According to r2SCAN, the W vacancy on Si-terminated C11b WSi2(101) (ideal cut, lowest-energy termination) (remark: not checked against measurements; its lowest form is Si vacancy plus Si on W's site; a lower path may exist; a lower form of the defect may exist; may depend on the cell's size; may not be converged with the cell's size; uses lower magnetic states in which it wasn't relaxed; this ideal face wouldn't be stable in equilibrium) has a harmonic TST attempt frequency for the hop across [010] of 610 THz and a TS imaginary frequency, magnitude, across [010] of 2.5 THz.
At the r2SCAN level, the Pd adatom on Si-terminated MnP-type PdSi(100) (ideal cut) (remark: not checked against measurements; its lowest form is Pd on Si's site plus Si adatom; a lower form of the defect may exist; may not be converged with the cell's size; another, rearranged cut of this plane is lower; this ideal face wouldn't be stable in equilibrium) shows a Vineyard prefactor for hopping along [010] of 19 THz and a size of the imaginary frequency along the reaction coordinate at the transition state, migration along [010] of 2.0 THz.